| formula | space group | method | ΔH$_{f}$ [eV per atom] |
|---|---|---|---|
| HgCTe$_{2}$ | R3m | rev-vdW-DF2 | 0.9 |
| Sr3Rh2S7 | I4/mmm | DFT-PBEsol | -1.1 |